1. Ba2LaRuO6 [R-3], neutral La-on-Ba antisite, 30-atom cell: BEEF-vdW (remark: not the ground state; doubtful: the moment doesn't fit the electron count, so bands are partly filled on this k-mesh) total spin magnetic moment of the cell 5.042 μB, highest spin moment of any atom 1.889 μB
2. Al3PAs2 [I-4m2], neutral interstitial phosphorus, 30-atom cell: GGA-PBEsol (remark: doubtful) total spin magnetic moment of the cell 0.399 μB, highest spin moment of any atom 0.053 μB
3. Sr2LaCoMnO7 [I4mm], neutral missing strontium atom (9-fold site), 48-atom cell: HSEsol (remark: doubtful) total spin magnetic moment of the cell 14 μB
4. Zn3Ga2Si3N8 [Cmm2], neutral N vacancy (next to 1 Ga and 3 Si), 32-atom cell: HSE (remark: doubtful) total spin magnetic moment of the cell 0.000 μB, highest spin moment of any atom 0.000 μB